With r²SCAN+SOC, we obtain for a neutral Ru-on-Si antisite (site 3 of 3) in Ru3PtPd2Si3 (Pm) (36-atom cell, from the pure elements) (remark: doubtful: it includes the strain energy of another functional's geometry) a formation enthalpy of 3.06 eV.

With HISS, we obtain for a (010)-oriented film of Cu$_5$Sb (about 8 Å thick, with As for the outermost Sb) (remark: doubtful) a DOS within ~0.2 eV of E$_F$ of 0.151 states/eV per atom.

With r2SCAN meta-GGA, we obtain for W substituting for Au in AuIn2 (Fm-3m) (1 in 8) a DOS within ~0.4 eV of E$_F$ of 0.370 states/eV per atom.

Calculations on Cu$_4$ZnCoPb$_2$Se$_8$ (#38) with r2SCAN meta-GGA (remark: doubtful: it includes the strain energy of another functional's geometry) yield a ΔH$_f$ of -0.35 eV atom⁻¹.

Calculations on the (010) surface of Ag2Al (Cm) (8.7 Å film) with EAM (force field) yield a surface energy of 1.11 J/m2.

Calculations on a freestanding sheet of Mo$_2$ReSSe$_5$ (#8) (2 layers) with rVV10 yield a DOS within ~0.2 eV of E$_F$ of 0.573 states/eV per atom.

Calculations on a palladium-on-silver substitution (PdAg) in CoNiAgCu (#25) (1 in 8) with r2SCAN meta-GGA yield a unit-cell edge length a of 2.617 Å, a lattice constant b of 4.350 Å, a cell parameter along the c axis of 4.445 Å, an avg. dopant–NN distance (12 neighbors) of 2.604 Å and a relative change in volume per atom of -0.294 %.

Calculations on Ti7VMo4Co4 (Amm2) (middle pair) with HSE12s (remark: doubtful: it includes the strain energy of another functional's geometry) yield an energy change ΔE on forming the pair from isolated defects of 0.108 eV.

Calculations on a neutral bismuth-site vacancy (VBi) in Ti$_6$InBi (#200) (32-atom cell) with DFT-LDA yield a DOS within ~0.4 eV of E$_F$ of 1.599 states/eV per atom.

With DFT (PBEsol), we obtain for RbNa$_2$SbO$_4$ (#121) a bulk modulus K of 39 GPa.

With HSE06 hybrid DFT, we obtain for a neutral germanium-site vacancy (VGe) in Mo$_5$Ge$_3$C (#193) (36-atom cell) a DOS within ~0.4 eV of E$_F$ of 0.584 states/eV per atom.

With HSE06 hybrid DFT, we obtain for BaSr$_2$Lu$_4$O$_9$ (#155) a volume per atom of 15.8 Å3/atom.